Calculated properties

tetradymite-type Bi2Se2Te
functional: optB86b-vdW
lowest zone-center optical phonon frequency (negative if imaginary): 43.18 1/cm

WRh (P4/nmm)
functional: LDA
lowest zone-center optical phonon frequency (negative if imaginary): 89.84 1/cm

TiSi2-type RuAl2, at p = 3 GPa
functional: HSE06
lowest zone-center optical phonon frequency (negative if imaginary): 138.9 1/cm

Hg2CuSbS4 (I-42m)
functional: HSE06
lowest zone-center optical phonon frequency (negative if imaginary): 25.64 1/cm

VRuCoSi3 (R3m), at p = 3 GPa
functional: SevenNet-l3i5 (machine-learned potential)
lowest zone-center optical phonon frequency (negative if imaginary): 76.36 1/cm

LiFeSn2O6 (R3)
functional: HSE06
remark: not the ground state
lowest zone-center optical phonon frequency (negative if imaginary): 149.5 1/cm

Ti2SiSn (I-4m2), fixed Ti2AlSn cell
functional: HSE06
lowest zone-center optical phonon frequency (negative if imaginary): 69.42 1/cm

TaNbMo6 (P4/mmm), (100)-plane biaxial strain: +2%
functional: r2SCAN
lowest zone-center optical phonon frequency (negative if imaginary): 118.4 1/cm